## tetragonal BaPdCuGa2 (110) (#129), d_slab = 8.7 Å
PET-OMat-S (machine-learned potential) results
surface energy: 0.65 J/m²

## WAg (Cmme), (100) surface, 6.3 Å film
LDA results
remark: doubtful: it includes the strain energy of another functional's geometry
surface energy: 2.30 J/m²

## orthorhombic RbBaBr3 (100) (#59), d_slab = 7.3 Å
HSE12s results
remark: doubtful: it includes the strain energy of another functional's geometry
surface energy: 0.21 J/m²

## cubic chromium metal (Cr) (#223), (001) surface plane, d_slab = 8.4 Å
LDA results
remark: doubtful: it includes the strain energy of another functional's geometry
surface energy: 3.92 J/m²
experimental value: Cr (bcc, Im-3m): mean surface energy = 2.2 J/m²

## orthorhombic B5P2AsSb2 (010) (#44), d_slab = 6.8 Å
HSE06 results
remark: doubtful: it includes the strain energy of another functional's geometry
surface energy: 1.45 J/m²

## YF3 (P-3c1), (0001) surface, 6.9 Å film
r2SCAN results
surface energy: 0.64 J/m²

## MnAl (P4/mmm), (101) surface, 12.8 Å film
mBEEF results
remark: doubtful: it includes the strain energy of another functional's geometry
surface energy: 1.64 J/m²

## monoclinic La2MnNiO6 (010), d_slab = 10.8 Å
HSE06 results
surface energy: 1.29 J/m²

## hexagonal Sc3Rh2In3 (10-10) (#189), d_slab = 6.4 Å
r2SCAN results
surface energy: 1.57 J/m²

## tetragonal TiAu4 (101) (#87), d_slab = 6.7 Å
HSE06 results
remark: doubtful: it includes the strain energy of another functional's geometry
surface energy: 1.55 J/m²

## tetragonal Hg2ZnTe3 (100) (#119), d_slab = 11.2 Å
r²SCAN+D3(BJ) results
surface energy: 0.32 J/m²

## hexagonal Mg2IrAl3 (10-10) (#194), d_slab = 13.6 Å
HSE06 results
remark: doubtful: it includes the strain energy of another functional's geometry
surface energy: 0.97 J/m²

## Fe2NiAs (I-4), (110) surface, 12.9 Å film
PET-OMat-S (machine-learned potential) results
surface energy: 0.87 J/m²

## ScAu3 (Pmmn), (001) surface, 5.0 Å film
HSE06 results
remark: doubtful: it includes the strain energy of another functional's geometry
surface energy: 0.90 J/m²

## K2CdSnS4 (I-4), (100) surface, 7.2 Å film
LDA results
remark: doubtful: it includes the strain energy of another functional's geometry
surface energy: 0.35 J/m²

## cubic calcium hexafluorotitanate (CaTiF6) (#225), (001) surface plane, d_slab = 4.1 Å
r²SCAN+D3(BJ) results
surface energy: 0.43 J/m²